DFT results

Within DFT-r2SCAN, RbAuTeSe2 [C2/c] is found to have a bulk modulus of 15 GPa. Within PET-MAD-S 1.6 (machine-learned potential), Y₄Sn₅Ge [C2/m] is found to have a bulk modulus of 62 GPa. Within SevenNet-l3i5 (machine-learned potential), MgLaNi2Ga2 [P-3m1] is found to have a bulk modulus of 85 GPa. Within DFT-PBEsol, TiAlRu [Pmma] is found to have a bulk modulus of 151 GPa. AlSeF [P1̄] was studied in r²SCAN+D3(BJ), where its bulk modulus equals 28 GPa. Cs₂YScO₄ [P3̄m1] was studied in SevenNet-l3i5 (machine-learned potential), where its bulk modulus equals 84 GPa. Mn5Fe2Pt3 [P4/mmm] was studied in PET-OMat-S (machine-learned potential) (remark: doubtful: it relaxed to a cell whose proportions differ from the given one's by over 8%), where its bulk modulus equals 119 GPa. Within MACE-MPA-0 (machine-learned potential), Ti₂Ni₃Cu₃ [R32] is found to have a bulk modulus of 160 GPa. Ba₂Bi₂O₇ [Imma] was studied in MACE-MPA-0 (machine-learned potential), where its bulk modulus equals 80 GPa. Within DFT-r2SCAN, Sc₅Pb₄ [C2/m] is found to have a bulk modulus of 66 GPa. Within PET-MAD-S 1.6+D3(BJ) (machine-learned potential), Al₂TeSe [P6₃mc] is found to have a bulk modulus of 26 GPa. Within Stillinger-Weber (force field), Cd2Zn3Se3Te2 [R3m] is found to have a bulk modulus of 59 GPa.